Calculated properties

Ru2Pt5AgAl7 (space group Cm), neutral Ru vacancy (site 1 of 2), 45-atom cell, from the pure elements by MS1 (remark: doubtful: it includes the strain energy of another functional's geometry) => defect formation energy 0.9 eV
PtSi2Zr2 (space group #71), neutral Zr on the Si site (Zr(Si)), relative to the pure elements, supercell of 35 atoms by DFT-r2SCAN => defect formation energy 3.5 eV
MoNb5Sn2 (space group #115), neutral missing Sn atom (v(Sn)), relative to the pure elements, supercell of 32 atoms by DFT-HSE06 (remark: doubtful: it includes the strain energy of another functional's geometry) => defect formation energy 5.3 eV
InLaSr2Te4 (space group #10), neutral In on the Te site (In(Te)) (next to 2 In, 1 La and 3 Sr), relative to the pure elements, supercell of 32 atoms by TM (remark: doubtful: it includes the strain energy of another functional's geometry) => defect formation energy 3.5 eV